Calculated properties

## o-Hf0.5Zr0.5O2(100)/a-SiO2 heterostructure, Hf atom (bonded to 6 O at 1.97 to 2.40 Å; 3.1 Å from the defect's centre; 1.3 Å into the orthorhombic Hf0.5Zr0.5O2 from the interface) at an O vacancy with added N (charge +5; 1.4 Å into the amorphous SiO2 from the interface) in a stack
HSE06 results
remark: one small model of the interface; the alloy is an ordered stand-in; includes a wider rearrangement of the stack; atoms move off their sites
intrinsic-atomic-orbital (IAO) charge of Hf (ground state): 1.56 e

## HfO2/SiO2 on Si(001), Hf atom (bonded to 6 O at 1.98 to 2.44 Å; 2.5 Å from the defect's centre; 1.3 Å into the amorphous HfO2 from the SiO2/HfO2 interface nearest the channel's upper face) at an O vacancy (charge 0; 0.1 Å into the amorphous HfO2 from the SiO2/HfO2 interface nearest the channel's upper face) in a stack
HSE06 results
remark: one small model of the interface; includes a wider rearrangement of the stack; atoms move off their sites
intrinsic-atomic-orbital (IAO) charge of Hf (ground state): 1.59 e

## HfO2 on Si(001), Hf atom (bonded to 6 O at 2.01 to 2.41 Å; 3.6 Å from the defect's centre; 5.6 Å into the amorphous HfO2 from the interface) at an O vacancy (charge +2; 6.6 Å into the amorphous HfO2 from the interface) in a stack
HSE06 results
remark: one small model of the interface
intrinsic-atomic-orbital (IAO) charge of Hf (ground state): 1.55 e